Calculated properties

BSe (boron monoselenide) (Fmm2), nanosheet, 3-layer by PET-MAD-S 1.6+D3(BJ) (machine-learned potential) -> cleavage energy Ecl 0.34 J/m²
AuLaO (P4/nmm) by r2SCAN -> formation enthalpy -2.41 eV/atom
Al2AsSb (P3m1), neutral Sb vacancy defect (site 1 of 2), 32-site supercell, all Δμ = 0 relative to the elemental phases by rev-vdW-DF2 (remark: doubtful: it includes the strain energy of another functional's geometry) -> formation energy 2.98 eV
CrVCl4I2 (C2/m) by HSE12 (remark: not the ground state) -> calculated energy band gap 2.26 eV
RhNiCu2 (I-4m2) by PET-OMat-S (machine-learned potential) -> formation enthalpy 0.06 eV/atom
CuBaAs (I4_1md), (110) slab, 7.8 Å thick film by HISS -> ionization potential (IP) 3.87 eV
ScSe2 (C2/m), (001) slab, 20.9 Å thick film by LDA (remark: doubtful: it includes the strain energy of another functional's geometry) -> E_surf 0.52 J/m²
InTa3 (Pm-3n), neutral Ta-on-In antisite defect, 32-atom host supercell by r2SCAN+SOC -> average DOS within approximately ±0.4 eV of the Fermi level 1.046 states/eV per atom
CsCaHClF (Pmmm) by LDA -> volume per atom 22.2 Å³ per atom
GaRh2Ta (P4/mmm) by r2SCAN+SOC -> average DOS within approximately ±0.4 eV of the Fermi level 0.456 states/eV per atom
Cd4MgS3Se2 (R3m), (11-20) slab, 4.2 Å thick film by HSE06 -> average nearest-neighbour interatomic distance 2.468 Å, slab thickness between the outermost nuclei 2.771 Å, shortest nearest-neighbor distance 2.360 Å
AgPdRb2F6 (I4/mmm), neutral Rb self-interstitial, 30-site supercell, all Δμ = 0 relative to the elemental phases by r2SCAN (remark: doubtful: it includes the strain energy of another functional's geometry) -> formation energy 0.83 eV
NiCo4PdCu2 (P4/mmm) by PBEsol -> magnetic moment per atom 0.95 μB per atom
Co3Fe4 (R-3m) by PET-OMat-S (machine-learned potential) -> volume per atom 11.5 Å³ per atom
Cu2NiPd3 (P4/mmm), (110) slab, 8.3 Å thick film by LDA -> work function Φ 5.38 eV
GaIn2Ba (Amm2), (010) slab, 12.6 Å thick film by PBEsol -> work function Φ 3.44 eV